First-principles data

At the harmonic transition-state theory on RPBE//rev-vdW-DF2 level, the reaction N2* → 2 N* on Sc/Si-terminated ScSi(010) (axes c < a < b) (remark: a lower minimum than the products' lies just after the saddle; an earlier saddle may be higher; no saddle was found on the path) shows a log10 of the reverse rate constant in s⁻¹ at 300 °C, per site at unit coverages of 2.5.
At the PBEsol ΔSCF on r2SCAN geometries level, a defect pair of a C substitutional on O and an Y substitutional on Hf in HfZrO4 (HZO) (Pc, #7) (polar orthorhombic phase, Hf and Zr in alternate (001) planes, charge -1, on the O site with 2 Hf at 2.12 to 2.24 Å and 2 Zr at 2.15 to 2.26 Å, atom: Y with 7 O at 2.22 to 2.98 Å and 1 C at 2.45 Å, part of the defect) (remark: such values missed their lab check, which had only other elements) shows an Y 3d core-level shift with respect to Y_Hf in the -1 charge state of 0.09 eV.
According to HISS, H interstitial in amorphous In-Sb-O (In:Sb = 5:1) (remark: a learned potential made the glass; leaves out levels buried in the valence band) has a σ_sites of the occupied KS H level, charge -1 of 0.22 eV.
At the ωB97M-V//r2SCAN+rVV10 level, hexafluorobutadiene adsorbed on bare β-Si3N4(0001) (coverage 0.67 per nm², reacted: split into C2F3 (on N and Si), C2F2 (on N and Si) and F (on Si), 1 C-C and 1 C-F bonds opened) (remark: not checked against measurements; the surface is metastable, as it has a lower form; other products may be lower) shows a ΔE_ads, reactive, from the gas phase (exothermic < 0) of -8.04 eV.